Calculations on AlGa2PAs2 (I-4m2) with GGA-PBEsol yield a transverse speed of sound in a polycrystal of 3.183 km/s and an elastic Debye temperature of 376.5 K. Calculations on Hg2Zn3S5 (R3m) with GGA-PBEsol yield a mean electron effective mass of 0.07 electron masses.